{"formula": "a-In–Ga–Zn–O with cation ratio In:Ga:Zn = 2:3:1", "case": "O atom (bonded to 2 In and 2 Ga at 1.86 to 2.47 Å), defect-free, melt-quenched sample 8", "xc": "r2SCAN with semicore states", "remark": "such values missed their lab check; a learned potential made the glass", "electric quadrupole coupling constant C_Q of the O-17 nucleus [MHz]": -3.09}
{"formula": "a-In–Ga–Zn–O with cation ratio In:Ga:Zn = 1:4:1", "case": "O atom (bonded to 1 In and 2 Ga; 3.20 Å from the defect) at interstitial H (charge -1; as a hydroxyl; nearest metals Ga at 2.4 Å, In at 2.4 Å, Ga at 2.5 Å, Zn at 2.6 Å and Ga at 2.7 Å)", "xc": "HSE06 on r2SCAN geometries", "remark": "such values missed their lab check; a learned potential made the glass; metals trap two of the electrons, and in HSE06 such forms are almost never as stable as charge +1", "electric quadrupole coupling constant C_Q of the O-17 nucleus [MHz]": 6.60}
{"formula": "a-In–Ga–Zn–O with cation ratio In:Ga:Zn = 4:1:1", "case": "O atom (bonded to 3 In; to 4 In without the defect; 3.64 Å from the defect) at an O vacancy holding one H (charge -1; as H on metal; the missing O was bonded to 4 In; nearest metals In at 1.6 Å, In at 2.0 Å, In at 2.3 Å, In at 2.7 Å and In at 3.8 Å)", "xc": "HSE06 on r2SCAN geometries", "remark": "such values missed their lab check; a learned potential made the glass; it may ionize in a larger cell; metals trap two of the electrons, and in HSE06 such forms are almost never as stable as charge +1; the sign means little, as η is near 1", "electric quadrupole coupling constant C_Q of the O-17 nucleus [MHz]": 4.06}
{"formula": "a-In–Ga–Zn–O with cation ratio In:Ga:Zn = 1:3:6", "case": "O atom (bonded to 2 Ga and 1 Zn; 3.40 Å from the defect) at an O vacancy with one H 4.2 Å away (charge -1; as H on metal; the missing O was bonded to 1 Ga and 3 Zn; the metals nearest to the vacant site are Zn at 1.4 Å, Zn at 1.4 Å, Zn at 1.6 Å, Zn at 3.4 Å and Zn at 3.4 Å)", "xc": "r²SCAN", "remark": "such values missed their lab check; a learned potential made the glass; metals trap two of the electrons, and in HSE06 such forms are almost never as stable as charge +1", "electric quadrupole coupling constant C_Q of the O-17 nucleus [MHz]": 5.07, "quadrupole asymmetry parameter η": 0.12}
{"formula": "gallium zinc oxide (amorphous, 2 Ga per 1 Zn)", "case": "O atom (bonded to 2 Ga and 1 Zn; 2.62 Å from the defect) at an O vacancy holding one H (charge -1; as H on metal; the missing O was bonded to 2 Ga and 1 Zn; nearest metals Ga at 1.4 Å, Zn at 1.8 Å, Ga at 2.2 Å, Ga at 3.1 Å and Ga at 3.2 Å)", "xc": "LAK on r2SCAN geometries", "remark": "such values missed their lab check; a learned potential made the glass; metals trap two of the electrons", "electric quadrupole coupling constant C_Q of the O-17 nucleus [MHz]": 4.01}
{"formula": "amorphous In-Ga oxide (In:Ga = 1:1)", "case": "O atom (bonded to 2 In and 1 Ga; 2.76 Å from the defect) at interstitial H (charge -1; as a hydroxyl; nearest metals Ga at 2.3 Å, Ga at 2.6 Å, In at 2.6 Å, Ga at 2.7 Å and In at 2.7 Å)", "xc": "r²SCAN", "remark": "such values missed their lab check; a learned potential made the glass; metals trap two of the electrons, and in HSE06 such forms are almost never as stable as charge +1; includes a lasting rearrangement of the glass", "electric quadrupole coupling constant C_Q of the O-17 nucleus [MHz]": 5.88, "quadrupole asymmetry parameter η": 0.32}
{"formula": "indium gallium oxide (amorphous, 1 In per 2 Ga)", "case": "O atom (bonded to 3 In; 3.10 Å from the defect) at an O vacancy (charge 0; the missing O was bonded to 3 Ga; nearest metals Ga at 1.4 Å, Ga at 1.6 Å, Ga at 2.3 Å, In at 3.2 Å and In at 3.7 Å)", "xc": "HSE06 on r2SCAN geometries", "remark": "such values missed their lab check; a learned potential made the glass; includes a lasting rearrangement of the glass", "electric quadrupole coupling constant C_Q of the O-17 nucleus [MHz]": 5.69}
{"formula": "indium gallium oxide (amorphous, 3 In per 1 Ga)", "case": "O atom (bonded to 2 In and 2 Ga at 1.83 to 2.37 Å), defect-free, melt-quenched sample 5", "xc": "r2SCAN with semicore states", "remark": "such values missed their lab check; a learned potential made the glass; the sign means little, as η is near 1", "electric quadrupole coupling constant C_Q of the O-17 nucleus [MHz]": -2.92}
{"formula": "indium zinc oxide (amorphous, 2 In per 1 Zn)", "case": "O atom (bonded to 3 In and 1 Zn at 1.89 to 2.53 Å), defect-free, melt-quenched sample 7", "xc": "LAK on r2SCAN geometries", "remark": "such values missed their lab check; a learned potential made the glass", "electric quadrupole coupling constant C_Q of the O-17 nucleus [MHz]": -1.85}
{"formula": "gallium zinc oxide (amorphous, 1 Ga per 1 Zn)", "case": "O atom (bonded to 2 Ga and 1 Zn; 2.64 Å from the defect) at interstitial H (charge +1; as a hydroxyl; nearest metals Zn at 2.3 Å, Zn at 2.3 Å, Ga at 2.4 Å, Zn at 2.5 Å and Ga at 3.0 Å)", "xc": "r²SCAN", "remark": "such values missed their lab check; a learned potential made the glass", "electric quadrupole coupling constant C_Q of the O-17 nucleus [MHz]": 4.81, "quadrupole asymmetry parameter η": 0.11}
{"formula": "amorphous In-Ga-Zn oxide (In:Ga:Zn = 5:1:6)", "case": "O atom (bonded to 2 In, 1 Ga and 1 Zn; 2.37 Å from the defect) at interstitial H (charge +1; as a hydroxyl; nearest metals In at 2.6 Å, In at 2.7 Å, In at 2.7 Å, Zn at 2.9 Å and Ga at 2.9 Å)", "xc": "LAK on r2SCAN geometries", "remark": "such values missed their lab check; a learned potential made the glass; includes a lasting rearrangement of the glass", "electric quadrupole coupling constant C_Q of the O-17 nucleus [MHz]": 3.64}
{"formula": "gallium zinc oxide (amorphous, 1 Ga per 2 Zn)", "case": "O atom (bonded to 1 Ga and 3 Zn; to 1 Ga and 2 Zn without the defect; 3.33 Å from the defect) at an O vacancy holding one H (charge -1; as H on metal; the missing O was bonded to 1 Ga and 2 Zn; nearest metals Zn at 1.5 Å, Ga at 1.6 Å, Zn at 1.9 Å, Ga at 3.2 Å and Zn at 3.2 Å)", "xc": "r²SCAN", "remark": "such values missed their lab check; a learned potential made the glass; metals trap two of the electrons, and in HSE06 such forms are almost never as stable as charge +1", "electric quadrupole coupling constant C_Q of the O-17 nucleus [MHz]": 3.04, "quadrupole asymmetry parameter η": 0.56}
{"formula": "amorphous In-Ga-Zn oxide (In:Ga:Zn = 1:3:2)", "case": "O atom (bonded to 1 In, 1 Ga and 1 Zn; 3.61 Å from the defect) at an O vacancy (charge +2; the missing O was bonded to 3 Ga and 1 Zn; nearest metals Ga at 2.1 Å, Ga at 2.3 Å, Ga at 2.3 Å, Zn at 2.4 Å and Ga at 3.0 Å)", "xc": "r²SCAN", "remark": "such values missed their lab check; a learned potential made the glass", "electric quadrupole coupling constant C_Q of the O-17 nucleus [MHz]": 2.62, "quadrupole asymmetry parameter η": 0.63}
{"formula": "a-In–Ga–Zn–O with cation ratio In:Ga:Zn = 3:1:1", "case": "O atom (of a hydroxyl; neighbours Ga at 2.16 Å (which has 5 O), In at 2.20 Å (6 O), In at 2.20 Å (6 O); H at 0.969 Å; 0.97 Å from the defect) at an O vacancy holding two H (charge +2; as one H on metal and a hydroxyl; the missing O was bonded to 4 In; nearest metals In at 2.1 Å, In at 2.5 Å, In at 2.6 Å, In at 3.1 Å and In at 3.7 Å)", "xc": "LAK on r2SCAN geometries", "remark": "such values missed their lab check; a learned potential made the glass", "electric quadrupole coupling constant C_Q of the O-17 nucleus [MHz]": -6.06, "quadrupole asymmetry parameter η": 0.42}
{"formula": "amorphous Ga-Zn oxide (Ga:Zn = 1:5)", "case": "O atom (bonded to 1 Ga and 3 Zn at 1.88 to 2.08 Å) (the higher in coupling of 2 such), defect-free, quenched sample 5", "xc": "LAK on r2SCAN geometries", "remark": "such values missed their lab check; a learned potential made the glass", "electric quadrupole coupling constant C_Q of the O-17 nucleus [MHz]": 2.19}
{"formula": "a-In–Ga–Zn–O with cation ratio In:Ga:Zn = 1:2:1", "case": "O atom (bonded to 1 In, 1 Ga and 1 Zn; 2.03 Å from the defect) at interstitial H (charge -1; as a hydroxyl; nearest metals Zn at 2.2 Å, Ga at 2.2 Å, In at 2.7 Å, Zn at 2.8 Å and Ga at 3.1 Å)", "xc": "LAK on r2SCAN geometries", "remark": "such values missed their lab check; a learned potential made the glass; metals trap two of the electrons, and in HSE06 such forms are almost never as stable as charge +1", "electric quadrupole coupling constant C_Q of the O-17 nucleus [MHz]": 4.04}